Formula & System & Theory & Bader charge of the Ni atom [e] & Total Bader charge on the ligands [e] & Δz of the Ni atom (positive outward) [angstrom] & Shortest nickel–surface bond length [angstrom] & Number of bonds still linking the Ni atom to the surface \\
\hline
clean NiO(100) slab & top Ni atom (originally bonded to 5 O) carrying 1 tfac (the surface has 1 H on its O atoms; tfac = trifluoroacetylacetonate), cell area 1.38 nm² & r2SCAN+rVV10 & 1.27 & -0.78 & 0.06 & 2.03 & 5 \\